First-principles data

Q: What does r2SCAN meta-GGA give for substitutional Sn on the Cu sublattice at the (211) twin boundary in θ-CuAl<sub>2</sub> (substituting on the most open Cu site, one solute atom per 0.74 nm²) (remark: not checked against measurements; a lower, rearranged form isn't counted)?
A: The E<sub>seg</sub> vs. substitutional solute in bulk CuAl<sub>2</sub> (E<sub>seg</sub> < 0: segregation favored) is -0.02 eV.

Q: What does rev-vdW-DF2 give for S substituting for Al at the coincidence interface of Al-terminated θ-CuAl2(001) with two sheets of graphene (one solute atom per 1.08 nm², matched at 3:20 surface cells, rotated by 15°, graphene strained by 3.5% and -0.4%) (remark: not checked against measurements; an idealized interface, with no sites tried inside the graphene; the solute relaxes over 1 Å off that site)?
A: The lowest segregation energy, referenced to a substitutional site in bulk CuAl<sub>2</sub> (negative values favour segregation) is -1.10 eV.

Task: estimate the RPBE result for Cl substituting for Cu at the coincidence interface of Al-terminated θ-CuAl2(001) with O-terminated α-quartz SiO2(0001) (one solute atom per 1.08 nm², matched at 3:5 surface cells, rotated by 15°, SiO2 strained by 3.5% and -0.4%) (remark: not checked against measurements; an idealized interface, with no sites tried inside the SiO2; the partner has distorted; a lower structure may exist; the solute relaxes over 1 Å off that site).
Answer: lowest segregation energy, referenced to a substitutional site in bulk CuAl<sub>2</sub> (negative values favour segregation) -2.95 eV

Q: What does r2SCAN meta-GGA give for Al substituting for Cu at the metastable form of the coincidence interface of Al-terminated θ-CuAl2(001) with N-terminated WC-type TaN(0001) (one antisite atom per 1.08 nm², matched at 3:15 surface cells, rotated by 15°, TaN strained by 0.1% and -3.7%) (remark: not checked against measurements; an idealized interface, with no sites tried inside the TaN; the clean interface may be only metastable; a lower structure may exist)?
A: The lowest segregation energy, referenced to a substitutional site in bulk CuAl<sub>2</sub> (negative values favour segregation) is -0.90 eV.

Q: What does DFT (PBEsol) give for Al substituting for Cu at the coincidence interface of Al-terminated θ-CuAl2(001) with Ti(0001) (one antisite atom per 1.08 nm², matched at 3:15 surface cells, rotated by 15°, Ti strained by 0.1% and -3.6%) (remark: not checked against measurements; an idealized interface, with no sites tried inside the Ti; the partner has distorted; the interface was relaxed in a higher electronic state; the antisite atom relaxes over 1 Å off that site)?
A: The lowest segregation energy, referenced to a substitutional site in bulk CuAl<sub>2</sub> (negative values favour segregation) is -0.62 eV.